r2SCAN+rVV10 gives CuHfSnO5 in P2_12_12_1, no. 19 a ΔE_f of -2.25 eV/atom.